Crystal & Space group & Case & Functional & Product ρλ of resistivity and mean free path (constant mean free path) [×10⁻¹⁶ Ω m²] \\
\hline
AgCu$_4$Zr & #216 & r2SCAN-optimized geometry & r²SCAN + SOC & 11.6 \\